Simulation summary

Mg4AlNbO8 (F-43m), neutral Al vacancy, 56-atom cell, from the pure elements by r2SCAN => ΔEf 13.58 eV
monoclinic Mo3 S2 Se3 Te1 (Cm, monoclinic) by HSE06+D3(BJ) (remark: doubtful) => electron effective mass 0.58 m₀
Sc5Pd2As (Fmmm), neutral Pd-on-Sc antisite (11-fold site), 32-atom cell by rMS-RPBEl => density of states N(E) averaged over approximately EF ± 0.4 eV 0.831 states/eV per atom
4H-carborundum by WC => computed width of the largest electronic gap close to EF 2.149 eV, computed occupied-unoccupied gap 2.149 eV [observed: band gap 3.2 eV (4H, indirect)]
monoclinic Al5 Ga4 Zn1 (P2/m, monoclinic), (110) facet, d_slab = 6.1 Å by PBEsol => computed electronic band gap 0.00 eV
rhombohedral As1 Ga2 N1 (R3m, rhombohedral), (11-20) facet, d_slab = 7.2 Å by WC => ionization potential 4.91 eV
trigonal F6 Ga1 In1 Mn1 (P312, trigonal) by r²SCAN+rVV10 => total magnetic moment per atom 0.56 μB/atom
MnPd3Pt2 (C2) by PBEsol+DMFT (remark: not the ground state) => largest local d moment surviving at long times in the paramagnet 4.118 μB, largest instantaneous d-shell magnetic moment 4.195 μB
tetragonal Cr1 Cu1 O3 S1 Sr2 (P4/nmm, tetragonal), (100) facet, d_slab = 5.8 Å by PBEsol+DMFT => largest local d moment surviving at long times in the paramagnet 2.912 μB, largest instantaneous d-shell magnetic moment 3.064 μB
tetragonal Te2 Ti3 (I4/mmm, tetragonal), 2D slab, 2L by r²SCAN+D3(BJ) => average distance from each atom to its closest neighbor 2.806 Å, height difference Δz between the highest and lowest atoms 14.45 Å, mean interlayer spacing ⟨d⟩ 8.780 Å
BaPtGa (P213), (001) surface, 6.8 Å film by AM05 (remark: doubtful: it includes the strain energy of another functional's geometry) => surface energy γ 0.89 J m⁻²
tetragonal Cu3 Ni1 Sc4 (P4/mmm, tetragonal), neutral point defect Ni(Cu) (site 2 of 2), supercell of 32 atoms by PBEsol => density of states N(E) averaged over approximately EF ± 0.4 eV 0.775 states/eV per atom